Within HSE06, the Al_Ga–Va_Ga pair in monoclinic Ga₂O₃ (charge -1, spin 1, on the Ga site with 4 O at a mean 1.84 Å and the Ga site with 4 O at a mean 1.84 Å, about C2h symmetry) is found to have a N↑ − N↓ summed over all Al atoms of 0.00 electrons, a N↑ − N↓ summed over all Ga atoms of -0.03 electrons and a N↑ − N↓ summed over all O atoms of 2.03 electrons.
gaseous Ti(NMe2)4(NHMe2) was studied in PBE0-D3(BJ), where its μ equals 0.72 D, its HOMO energy level equals -5.77 eV, its calculated ε_LUMO − ε_HOMO equals 5.28 eV, its zero-point vibrational energy (ZPVE) equals 1103.1 kJ mol⁻¹, its standard entropy S° at 298 K equals 723 J/(mol K) and its strongest infrared absorption peak, harmonic wavenumber equals 991 1/cm.
Within HSE06, Cr_Si in Si (charge -1, spin 3/2, about C3v symmetry, nucleus: Si with 4 Si at 2.34 to 2.36 Å, 5.86 Å from the atom with the most spin, mean of 3 alike) (remark: the isotropic part lacks core polarization) is found to have a ²⁹Si isotropic hyperfine coupling constant of -3.02 MHz and an anisotropic ²⁹Si hyperfine constant b (A∥ = a + 2b) of -0.25 MHz.
Within RPBE//r2SCAN+rVV10, an inhibitor layer of trimethylamine (bound by NMe3 → C3H8N* + ½ H2) on bare Mo(110) (1.54 nm² cell) (remark: r2SCAN+rVV10 missed its lab check on layers' densities and losses; its electronic state is in doubt) is found to have a differential reaction energy per molecule between coverages of 0 and 0.7 nm⁻² of -0.09 eV, a differential reaction energy per molecule between coverages of 0.7 and 1.3 nm⁻² of 0.09 eV, a differential reaction energy per molecule between coverages of 1.3 and 2 nm⁻² of 0.34 eV, a differential reaction energy per molecule between coverages of 2 and 2.6 nm⁻² of 0.46 eV, a differential reaction energy per molecule between coverages of 2.6 and 3.3 nm⁻² of 0.97 eV and a differential reaction energy per molecule between coverages of 3.3 and 3.9 nm⁻² of 1.68 eV.
Ce_In in InN was studied in DD-RSH-CAM (remark: a further charge may be stable; this method missed its lab check), where its max. stable charge state q equals 1 e and its lowest stable charge state q equals 0.00 e.
BuSH adsorbed on bare Rh(111) (coverage 1.01 per nm², intact) was studied in rev-vdW-DF2 (remark: the same calculation in r2SCAN+rVV10 missed its lab check; at best metastable, as a reacted form is lower in r2SCAN+rVV10), where its binding energy to the surface (negative if bound) equals -1.69 eV.
Within transition-state theory on rev-vdW-DF2//r2SCAN+rVV10, tetrakis(dimethylamido)titanium adsorbed on a full inhibitor layer of bis(dimethylamino)dimethylsilane (bound by SiMe2(NMe2)2 + H* → SiC4H12N* + C2H7N; 2.1 per nm²) on non-crystalline SiO₂ with 4.1 surface OH groups per square nanometer (1.45 nm² cell) (remark: not checked against measurements; one patch of a glass that a learned potential made; the slab has a lower form; with estimated vibrations) is found to have a log10(k_des/s⁻¹) for molecular desorption at 150 °C of 12.6.
A Ga atom (bonded to 4 O; to 5 O without the defect; 2.18 Å from the defect) at an O vacancy holding one H (charge +1; as H on metal; the missing O was bonded to 1 In, 1 Ga and 2 Zn; nearest metals Zn at 1.7 Å, Zn at 1.9 Å, Ga at 2.2 Å, In at 2.5 Å and Zn at 3.1 Å) in amorphous InGaZnO4 of low density (4.75 g/cm³) was studied in LAK on r2SCAN geometries (remark: such values missed their lab check; a learned potential made the glass), where its ⁷¹Ga quadrupole coupling C_Q (eQV_zz/h) equals 32.2 MHz.
an isolated pair of neutral Se and Te atoms (lowest electronic state found, spin-unrestricted) was studied in scalar-relativistic r2SCAN, where its S² expectation value at an internuclear distance of 0.3 Å equals 2.02, its S² expectation value at an internuclear distance of 0.35 Å equals 1.00, its S² expectation value at an internuclear distance of 0.4 Å equals 1.00, its S² expectation value at an internuclear distance of 0.45 Å equals 6.01, its S² expectation value at an internuclear distance of 0.5 Å equals 6.01 and its S² expectation value at an internuclear distance of 0.6 Å equals 6.01.
Within r2SCAN on r2SCAN+rVV10 geometries, a surface Ru atom (bonded to 6 Al and 4 Ru, and to Cl and Mo of the adsorbate; 0.3 Å above the adsorbate-free surface's top heavy atom) beside reacted MoO2Cl2 (split into Cl2MoO (on Al and Ru) and O (on Al and Ru)) on bare RuAl(110) (coverage 1.00 per nm²) (remark: other products may be lower) is found to have a Bader effective charge of ruthenium in the ground state of -1.32 e and a final-state Bader charge of Ru, including the core-hole charge of -1.24 e.
Within B2GP-PLYP-D3(BJ)//ωB97X-D3(BJ), gaseous ReF (name: rhenium monofluoride) (remark: not checked against measurements; includes a large, rough spin-orbit shift; a ground state's spin is unsure) is found to have a vertical ionisation energy (VIE) of 8.30 eV, an adiabatic ionization energy of 8.28 eV, a VEA of 0.89 eV and an AEA of 1.16 eV.
The reaction Si2H6(g) → SiH3* + SiH3* (dissociative adsorption; SiH3 goes to the P atom and SiH3 to the Si atom) at the two atoms of one dimer (bare Si and bare P) on otherwise H-covered Si(001) with a (2×1) reconstruction (2.36 nm² cell) was studied in transition-state theory on HSE06-D3(BJ)//r2SCAN+rVV10 with a CCSD(T) cluster correction (remark: r2SCAN+rVV10 missed its lab check on barriers), where its log10 k_ads→TS (k in s⁻¹) at 800 °C equals 9.3 and its log10 k_ads→TS (k in s⁻¹) at 1000 °C equals 9.8.
The reaction Si-CH3 + H2S → Si-SH + CH4 of one molecule with one Si-CH3 bond in organosilicate glass (SiCOH) with CH3/Si = 2/3 (Si₂₇C₁₈O₄₅H₅₄ model) (at one 1.84 Å bond picked for a low transition state, with the attacked Si bonded to 3 O and 1 C, and the leaving C to 3 H and 1 Si at angles of 109°, 112° and 112° to the bond) was studied in r2SCAN+rVV10 (remark: this method missed its lab check on reaction energies; the glass is a bond-switching model), where its energy of reaction (referenced to the free gas and pristine glass, with the byproduct desorbed to the gas phase, negative when favorable) equals -0.73 eV.
Within ωB97M-V//ωB97X-D3(BJ), the gas-phase dissociative electron attachment e⁻ + GaH2(NHMe) → GaH(NHMe) + H⁻ (remark: not checked against measurements) is found to have a thermochemical threshold at 0 K of 2.72 eV.
Within r2SCAN + a Boltzmann size-effect model, Al8Mo3 in C2/m ((110) top surface, current along [1-10], single crystal with fully diffuse surfaces) (remark: not checked against measurements; its bulk resistivity comes from a calculation that missed its lab check; it has a gap in HSE06, so may be no metal) is found to have a ρ_film (5 nm, 295 K) of 548 μΩ cm, a ρ_film (10 nm, 295 K) of 399 μΩ cm and a ρ_film (20 nm, 295 K) of 311 μΩ cm.
Ti_B in Al₇BN₈ in Cm, monoclinic (an ordered alloy) was studied in HSE06 (remark: this method missed its lab check on levels), where its emission linewidth at 300 K for hole capture by the 0 charge state equals 0.67 eV.
Within HSE06 ΔSCF on r2SCAN geometries, N on O's site next to a vacancy of O in wurtzite ZnO in P63mc (charge +1, atom: Zn with 1 N at 1.86 Å and 2 O at 1.93 Å, 1.9 Å from the defect) (remark: such values missed their lab check, which had only other elements) is found to have a Zn 2p core-level shift relative to the perfect crystal of 0.60 eV.
Within optB88-vdW//r2SCAN+rVV10, the reaction [C4H9S]* + Hf(NMe2)4 → NMe2* + [C4H9S]Hf(NMe2)3 (Hf(NMe2)4 = tetrakis(dimethylamido)hafnium) at a full inhibitor layer of butanethiol (bound by BuSH → C4H9S* + ½ H2; 5.4 per nm²), less one molecule per cell, on bare Pt(111) (1.67 nm² cell) (remark: not checked against measurements; a surface atom is drawn up, over an unknown barrier; from a constrained structure, not a true saddle) is found to have a ΔETS (vs. separated reactants) of 1.79 eV and a barrier height measured from the adsorbed state of 2.97 eV.
Si substituting for Mo at the asymmetric 60° grain boundary (-9 3 4)/(-5 -1 20) in C11b MoSi2 (lowest arrangement found, 3.32 antisite atoms per nm²) was studied in r2SCAN + Landauer transport (remark: this method missed its lab check on pure metals' clean boundaries; includes any change in the boundary's own structure; a lower structure may exist; sensitive to the cell, as the crystal has few channels), where its added area-specific resistance vs. the undoped boundary equals 7.3 fΩ m².
Within RPBE//rev-vdW-DF2, the reaction CCCHCHCCC* → CCHCHCC* + C2* on Ru(0001) (remark: not checked against measurements) is found to have a reaction energy with each species adsorbed separately of -0.09 eV.
Within ωB97M-V//ωB97X-D3(BJ), gaseous MgH(NHMe) (name: hydrido(methylamido)magnesium) (remark: not checked against measurements) is found to have a vertical ionisation energy (VIE) of 8.04 eV, an adiabatic ionization energy of 7.73 eV, an AEA of 0.07 eV and a VDE of the anion of 0.58 eV.
lone vanadium atom on a free-standing one-layer 1T-SnS₂ membrane with two S vacancies, one in each face and as near each other as possible was studied in HSE06+rVV10 on r2SCAN+rVV10 geometries (remark: the same calculation in r2SCAN+rVV10 missed its lab check; may not be converged), where its saddle-point energy for permeation relative to the free atom equals -3.43 eV and its energy at the through-sheet saddle point with respect to an adatom on the defect-free sheet equals 0.61 eV.
Within B3LYP-D4/C-PCM, the second transition state in the aqueous cleavage of the Si-N bond of Si(NH2)2F-NHSiH3 (a cluster model of silicon nitride) by water (3 further explicit waters, in pure water, associative path; at this point: 3 H transfers) is found to have a d(Si–N) for the bond to the leaving group of 1.746 Å and an abs(ν_imag) of 549 1/cm.
Within r2SCAN+rVV10, yttrium–gallium co-doped tetragonal Hf₀.₅Zr₀.₅O₂ (P42/nmc), on 3.12% and 3.12% of cation sites respectively, with 1.56% of O sites vacant as compensation (stress-free, one quasi-random Hf15Zr15YGaO63 cell) (remark: not checked against measurements; the tetragonal cell is distorted, and is tetragonal only on average) is found to have a bulk modulus (Voigt–Reuss–Hill average) of 183 GPa and a VRH shear modulus of 59 GPa.
An O atom (neighbours Ga at 1.91 Å (which has 4 O), Zn at 2.02 Å (3 O), Zn at 2.04 Å (4 O), Zn at 2.10 Å (4 O); 3.43 Å from the defect) at an O vacancy (charge +1; the missing O was bonded to 1 Ga and 2 Zn; nearest metals Zn at 1.7 Å, Zn at 1.8 Å, Ga at 2.5 Å, Zn at 2.7 Å and Zn at 2.8 Å) in amorphous gallium zinc oxide with an atomic Ga:Zn ratio of 1:5 was studied in LAK on r2SCAN geometries (remark: a learned potential made the glass; this form is never the stable one in HSE06), where its s-projected atomic spin population (PAW sphere) equals 0.005 electrons and its p-electron spin moment of the atom within its PAW sphere equals 0.046 electrons.
Within HISS + transition-state theory with r2SCAN prefactors, an O vacancy with two H inside, in amorphous InGaO (cation ratio In:Ga = 3:1) (mean over sites) (remark: a learned potential made the glass; not checked against measurements; in r2SCAN it would probably ionise first at some sites; a larger cell would probably lower r2SCAN's barrier at most sites) is found to have a log10 of the rate per second for two H on metal sites converting to one H on metal and a hydroxyl, lowest-barrier path, charge 0, at 100 °C of -4.3, a log10 of the rate per second for two H on metal sites converting to one H on metal and a hydroxyl, lowest-barrier path, charge 0, at 250 °C of 0.7 and a log10 of the rate per second for two H on metal sites converting to one H on metal and a hydroxyl, lowest-barrier path, charge 0, at 400 °C of 3.6.
gaseous CFBr (name: bromofluoromethylene) was studied in ωB97M-V//ωB97X-D3(BJ), where its energy change of the cation on relaxation from the neutral geometry equals -0.75 eV and its anion relaxation energy (E_relaxed − E_neutral geometry) equals -0.45 eV.
Within B2GP-PLYP-D3(BJ)//ωB97X-D3(BJ), the gas-phase dissociative electron attachment e⁻ + Cu(acac)(CO) → Cu(CO)⁻ (as loosely held pieces) + acac (acac: acetylacetonato) (remark: not checked against measurements; a ground state's spin is unsure) is found to have a thermochemical threshold at 0 K of 4.13 eV.
a C dangling bond (backed by three Si) near the interface of SiO2 on the polar faces of 4H-SiC (model 3) (0.8 Å into the 4H-SiC from interface 2, the C face, (000-1), of 4H-SiC against SiO2, total charge 0, reaction: C• + H2 → C-H + H) was studied in LC-ωPBE + transition-state theory with a kT/h prefactor (remark: one path at one site in one model; the same calculation in HSE06 missed its lab check), where its log10(k_forward [s⁻¹]), ZPE included, at 125 °C equals 5.8, its log10(k_forward [s⁻¹]), ZPE included, at 400 °C equals 8.9, its log10(k_rev/s⁻¹) with zero-point energy correction at 125 °C equals 4.9 and its log10(k_rev/s⁻¹) with zero-point energy correction at 400 °C equals 8.4.
water attack on the SiN_x model cluster Si(OH)₃-NH₂ in the aqueous phase with rupture of the Si–N bond (3 further explicit waters, in pure water, associative path) was studied in DLPNO-CCSD(T)/CBS//B3LYP-D4 plus ωB97M-V/SMD solvation (remark: this method missed its lab check), where its relative Gibbs energy of the pre-reactive complex (25 °C, separated reactants as zero) equals 10.7 kJ mol⁻¹, its G(TS1) − ΣG(isolated reactants) at 25 °C (Si–O bond formation and 2 H transfers) equals 62.3 kJ mol⁻¹, its ΔGIM relative to the sum of the isolated reactants (adduct intermediate, T = 25 °C) equals -7.6 kJ mol⁻¹, its ΔG_TS2 relative to the free reactants (Si-N breaking, T = 25 °C) equals 7.2 kJ mol⁻¹ and its relative Gibbs energy of the post-reaction complex (25 °C, separated reactants as zero) equals -38.2 kJ mol⁻¹.
gaseous ZnCl(OSiMe3) was studied in PBE0-D3(BJ), where its μ equals 1.29 D, its HOMO energy level equals -7.95 eV, its calculated ε_LUMO − ε_HOMO equals 6.65 eV, its zero-point vibrational energy (ZPVE) equals 305.3 kJ mol⁻¹, its standard entropy S° at 298 K equals 453 J/(mol K) and its strongest infrared absorption peak, harmonic wavenumber equals 1007 1/cm.
heavily tellurium-doped 3C-SiC (F-43m, doping concentration 1.8×10²¹ cm⁻³, 3.7% C-site substitution) (periodic array of neutral dopants, at the undoped r2SCAN lattice) was studied in r2SCAN (remark: not checked against measurements), where its mean linear strain ε_lin if the fixed-cell constraint were released equals 1.258 %, its (Δa/a)/N_dopant equals 7.02 Å^3 and its calculated strain-only band gap change ΔEg on doping equals 0.024 eV.